{"compound": "tetragonal Na5AsO4Te", "space_group": "P4/nmm", "method": "DFT-PBEsol", "G_VRH [GPa]": 14.65, "Young's modulus E in the Hill approximation [GPa]": 38.05, "C11 [GPa]": 50.38, "C12 [GPa]": 26.80, "C13 [GPa]": 23.80, "C33 [GPa]": 37.98}
{"compound": "CaZrSi2O7", "space_group": "C2", "method": "DFT-PBEsol", "G_VRH [GPa]": 60.49, "Young's modulus E in the Hill approximation [GPa]": 158.7, "Poisson's ratio (Voigt–Reuss–Hill average)": 0.312, "longitudinal acoustic velocity (polycrystalline average) [km s⁻¹]": 7.807, "polycrystalline shear wave velocity [km s⁻¹]": 4.081, "Debye temperature from elastic constants [K]": 586.5}
{"compound": "monoclinic BaSr2S3", "space_group": "C2/c", "method": "HSE12s", "G_VRH [GPa]": 31.32, "Young's modulus E in the Hill approximation [GPa]": 77.60, "Poisson's ratio (Voigt–Reuss–Hill average)": 0.239, "longitudinal acoustic velocity (polycrystalline average) [km s⁻¹]": 4.855, "polycrystalline shear wave velocity [km s⁻¹]": 2.844, "Debye temperature from elastic constants [K]": 304.8}
{"compound": "TaCuZn2", "space_group": "P4/mmm", "method": "MACE-MPA-0 (machine-learned potential)", "G_VRH [GPa]": 59.29, "Young's modulus E in the Hill approximation [GPa]": 156.0, "C11 [GPa]": 226.8, "C12 [GPa]": 117.0, "C13 [GPa]": 120.1, "C33 [GPa]": 143.8}
{"compound": "GaAlNAs", "space_group": "P2221", "method": "PET-OMAD-S (machine-learned potential)", "G_VRH [GPa]": 52.02, "Young's modulus E in the Hill approximation [GPa]": 134.0, "Poisson's ratio (Voigt–Reuss–Hill average)": 0.288, "estimated Vickers hardness (empirical correlation) [GPa]": 7.855, "longitudinal acoustic velocity (polycrystalline average) [km s⁻¹]": 6.035, "polycrystalline shear wave velocity [km s⁻¹]": 3.294}
{"compound": "rhombohedral ordered Sr1.5Ca2.5NiS6", "space_group": "R32", "method": "PET-OMat-S (machine-learned potential)", "G_VRH [GPa]": 24.49, "Young's modulus E in the Hill approximation [GPa]": 62.51, "highest phonon frequency at q = 0 for the cell used in the calculation [cm-1]": 303.1, "energy of mixing ΔE_mix (reference states: Ca4NiS6 and Sr4NiS6, both in space group R-3c) [meV per atom]": -1.024, "Poisson's ratio (Voigt–Reuss–Hill average)": 0.276, "longitudinal acoustic velocity (polycrystalline average) [km s⁻¹]": 4.907}
{"compound": "orthorhombic ordered CdS0.25Se0.75", "space_group": "Amm2", "method": "DFT-PBEsol", "G_VRH [GPa]": 16.08, "Young's modulus E in the Hill approximation [GPa]": 43.97, "Poisson's ratio (Voigt–Reuss–Hill average)": 0.367, "longitudinal acoustic velocity (polycrystalline average) [km s⁻¹]": 3.730, "polycrystalline shear wave velocity [km s⁻¹]": 1.710, "Debye temperature from elastic constants [K]": 191.0}
{"compound": "Ta2NbMo5", "space_group": "I4/mmm", "method": "SevenNet-l3i5 (machine-learned potential)", "G_VRH [GPa]": 49.98, "Young's modulus E in the Hill approximation [GPa]": 140.3, "C11 [GPa]": 309.3, "C12 [GPa]": 218.4, "C13 [GPa]": 206.2, "C33 [GPa]": 312.0}
{"compound": "monoclinic Co2Pt5Ni3", "space_group": "C2/m", "method": "PET-OMat-S (machine-learned potential)", "G_VRH [GPa]": 93.39, "Young's modulus E in the Hill approximation [GPa]": 241.7, "Poisson's ratio (Voigt–Reuss–Hill average)": 0.294, "longitudinal acoustic velocity (polycrystalline average) [km s⁻¹]": 4.506, "polycrystalline shear wave velocity [km s⁻¹]": 2.434, "Debye temperature from elastic constants [K]": 340.8}
{"compound": "tetragonal Co4Ni5", "space_group": "I4/mmm", "method": "MACE-MPA-0 (machine-learned potential)", "G_VRH [GPa]": 111.8, "Young's modulus E in the Hill approximation [GPa]": 286.7, "C11 [GPa]": 395.6, "C12 [GPa]": 103.3, "C13 [GPa]": 168.4, "C33 [GPa]": 310.5}
{"compound": "trigonal Ba3NbFe2O9", "space_group": "P-3m1", "method": "CHGNet 0.3.0 (machine-learned potential)", "G_VRH [GPa]": 50.39, "Young's modulus E in the Hill approximation [GPa]": 132.5, "C11 [GPa]": 192.9, "C12 [GPa]": 83.72, "C13 [GPa]": 77.17, "C33 [GPa]": 209.0}
{"compound": "tetragonal LaYBi", "space_group": "P4/nmm", "method": "SevenNet-l3i5 (machine-learned potential)", "G_VRH [GPa]": 11.90, "Young's modulus E in the Hill approximation [GPa]": 33.14, "C11 [GPa]": 58.55, "C12 [GPa]": 51.51, "C13 [GPa]": 37.68, "C33 [GPa]": 97.18}